Computed values

| Crystal | Case | Theory | Remark | Result |
|---|---|---|---|---|
| OH⁻-mediated Si–N bond breaking in the Si(OH)3-NHSiH3 cluster model of silicon nitride in water | 1 further explicit water, etchant at 1 mol/L, associative path | LC-ωPBE-D3(BJ)/SMD//B3LYP-D4 | this method missed its lab check; in ωB97M-V/SMD it lies below a neighboring minimum, so is no barrier from that side; with so few waters the separated reactants lie too high, so the etchant seems too reactive | Gibbs free energy of TS3 (Si-N bond cleavage and H transfer) relative to the separated reactants at 25 °C 20.3 kJ mol⁻¹ |
| breaking of the Zr-O bond by aqueous F⁻ in zirconium silicate modeled as the cluster ZrF3-OSi(OH)3 | 3 additional explicit water molecules, 1 M etchant, pathway in which the metal first binds the incoming group | ωB97M-V/C-PCM//B3LYP-D4 | this method missed its lab check; no saddle was found, so a constrained structure stands in for it; includes the metal's uptake of water; the metal may hold too few waters; forms with a further bridge, which can be much lower, were left out | Gibbs free energy change from the isolated reactants to transition state 3 (zirconium–oxygen bond scission) at 25 °C -87.3 kJ mol⁻¹ |
| Si-N bond-breaking reaction in wet etching of silicon nitride by aqueous F⁻ (cluster model Si(NH2)2(OH)-NHSiH3) | 1 further explicit water, etchant at 1 mol/L, associative path | ωB97M-V/SMD//B3LYP-D4 | this method missed its lab check; in ωB97M-V/SMD it lies below a neighboring minimum, so is no barrier from that side; with so few waters the separated reactants lie too high, so the etchant seems too reactive | Gibbs free energy of TS3 (Si-N bond cleavage and H transfer) relative to the separated reactants at 25 °C 43.8 kJ mol⁻¹ |
| Ge-Ge bond scission of the Ge model cluster Ge(OH)3-GeH3 by H3O⁺-mediated acid hydrolysis in water | associative attack at 1 molar etchant, with 3 more water molecules included explicitly | ωB97M-V/SMD//B3LYP-D4 | this method missed its lab check; in ωB97M-V/SMD it lies below a neighboring minimum, so is no barrier from that side; probably too high, as the hydronium must stay beside the bond | G(TS3, 2 H transfers) − ΣG(isolated reactants) at 25 °C 191.4 kJ mol⁻¹ |
| the aqueous cleavage of the Al-N bond of Al(OH)F(H2O)-NHAl(OH)2(H2O) (a cluster model of AlN) by HF2⁻ | 3 further explicit waters, etchant at 1 mol/L, a path on which the metal first binds the new group | r2SCAN-D4/SMD//B3LYP-D4 | this method missed its lab check; no saddle was found, so a constrained structure stands in for it; includes the metal's uptake of water; the metal may hold too few waters; forms with a further bridge, which can be much lower, were left out | Gibbs free energy change from the isolated reactants to transition state 3 (aluminum–nitrogen bond scission) at 25 °C -35.8 kJ mol⁻¹ |
| the aqueous cleavage of the Si-O bond of SiF3-OSiH3 (a cluster model of SiO2) by OH⁻ | 6 further explicit waters, etchant at 1 mol/L, associative path | LC-ωPBE-D3(BJ)/SMD//B3LYP-D4 | this method missed its lab check; in ωB97M-V/SMD it lies below a neighboring minimum, so is no barrier from that side | G(TS3, 2 H transfers) − ΣG(isolated reactants) at 25 °C -33.2 kJ mol⁻¹; ΔG(isolated reactants → H-transfer TS4) at 25 °C -36.7 kJ mol⁻¹ |